DFT results

Crystal; Case; Method; Remark; Free-surface segregation energy from a substitutional site in bulk MoSi2 (negative if bound) (solute on the SiC fracture surface) [eV]
Ti atom replacing Mo at the coincident-lattice interface between tetragonal MoSi2(110) and the Si-terminated (111) face of 3C-SiC; area per solute 0.71 nm², supercell with 4:9 surface cells, rotation angle 0.1°, in-plane strains in SiC of -2% and -2.3%; r2SCAN meta-GGA; "not checked against measurements; an idealized interface, with no sites tried inside the SiC; includes a transfer of charge that parted faces wouldn't have"; 1.01